Formula & Case & Method & Remark & Stable charge with the Fermi level at the VBM of amorphous InGaZn4O7 [e] & Stable charge with the Fermi level at the CBM of amorphous InGaZn4O7 [e] \\
\hline
O_i point defect near the interface of a-HfO2 on a-InGaZn4O7 & 0.1 Å into the amorphous InGaZn4O7 from interface 2, bonded to 2 O at charge +2, bonded to 1 Ga + 1 Hf + 1 Zn at charge -2 & HISS & one site in one model; shallow levels aren't counted & 2 & -2 \\
Sn on Zn's site near the interface of amorphous Al2O3 on amorphous InGaZn4O7 & 2.7 Å into the amorphous InGaZn4O7 from interface 2, at a site bonded to 4 O & HISS & one site in one model; shallow levels aren't counted & 2 & 0.00 \\